First-principles data

At the DFT-HSE06 level, the (111) surface of La3SbSe6 in Cmc21 (ending in La over Se, from the bulk band edges) shows an E_vac − E_CBM of 3.49 eV.